C<sub>10</sub>H<sub>16</sub>Cl<sub>6</sub> (space group C2/c, no. 15); r2SCAN+rVV10; n(C 2p) per atom summed over filled states 3.1; n(H 1s) per atom summed over filled states 0.7; centre of gravity of the occupied H 1s states with respect to the top of the valence band -4.24 eV; n(Cl 3p) per atom summed over filled states 5.2; centre of gravity of the occupied Cl 3p states with respect to the top of the valence band -1.48 eV
AtBr<sub>2</sub>In (space group C2/m, no. 12); r2SCAN+rVV10; computed band gap 1.93 eV
AuNSc<sub>2</sub>Y (space group P4/mmm, no. 123); DFT-r2SCAN; real part of the dielectric constant at a wavelength of 633 nm 5.1; ε″(633 nm) 13
CdF<sub>8</sub>Hg<sub>2</sub>Sr (space group I-4m2, no. 119); DFT-r2SCAN; cell volume per atom 14.4 Å³ per atom